Calculated properties

Compound, Space group, System, Functional, Remark, Result, experimental value
silver hafnium selenide (Ag2HfSe3), No. 44, -, DFT-LDA, -, formation energy -0.49 eV per atom, -
lanthanum platinum palladium phosphide (La2PtPdP2), No. 187, (0001)-plane biaxial strain: -2%, DFT (PBEsol), without LO-TO splitting, highest zone-center phonon frequency 322 cm⁻¹, -
lanthanum rhodium antimonide (La2Rh2Sb), No. 71, -, DFT (PBEsol), -, resistivity at 300 K 53.0 μΩ cm, -
lanthanum scandium sulfide (LaSc2S3), No. 164, -, DFT (PBEsol), -, resistivity at 300 K 22.0 μΩ cm, -
potassium indium hydride (K2InH5), No. 123, -, DFT-LDA, -, elastic constant C33 76.85 GPa; elastic constant C44 12.23 GPa; Poisson's ratio (Hill average) 0.250; longitudinal speed of sound in a polycrystal 3.846 km/s; transverse speed of sound in a polycrystal 2.220 km/s; elastic Debye temperature 291.9 K, -
aluminum monoxycarbide, No. 166, (10-10)-plane biaxial strain: +0.75%, PET-OMat-S (machine-learned potential), -, volume 10.3 Å³ per atom, -
In2B2AsBi3, No. 5, -, r2SCAN+SOC, -, calculated band gap 0.00 eV, -
Au2HgSiS2Se2, No. 42, -, r2SCAN meta-GGA, without LO-TO splitting, highest zone-center phonon frequency 467 cm⁻¹, -
SnGe3S8, No. 5, -, DFT-LDA, doubtful: it relaxed to a cell whose proportions differ from the given one's by over 8%, formation energy -0.42 eV per atom, -
AlB2-type HfB2, P6/mmm, -, r2SCAN meta-GGA, -, resistivity from phonons at 300 K (in the basal plane) 4.690 μΩ cm; resistivity from phonons at 300 K (along c) 5.696 μΩ cm; electron-phonon coupling constant λ 0.134; electrons' mean free path at 300 K 45.77 nm, resistivity 11 μΩ cm
NaMnCl3, R-3, -3% biaxial strain in the (11-20) plane, HSE06 hybrid DFT, -, "largest spin moment on one atom 4.611 μB; energy relative to the unstrained cell 6.305 meV/atom; mean in-plane stress, positive in tension -1.463 GPa", -
Ta-Nb-Zn compound Ta3Nb2Zn, No. 123, -, AM05, -, density of states within about 0.2 eV of the Fermi level 0.923 states/eV per atom, -